Within r2SCAN meta-GGA, a neutral vacancy on the Te sublattice in Y8CTe3S3 in R-3m (30-atom host supercell) is found to have a mean outward relaxation of the nearest neighbours around the defect of -0.103 Å and a maximum host-atom displacement of 0.120 Å.